DFT results

With HSE06+D3(BJ), we obtain for a sheet of monoclinic Ni₂NbTe₂Se (P2₁/m, #11) (1 ML) (remark: doubtful: it includes the strain energy of another functional's geometry) a formation enthalpy of -0.33 eV atom⁻¹. Calculations on TiCu2Ga (Fm-3m) with PBEsol yield a formation enthalpy of -0.28 eV atom⁻¹.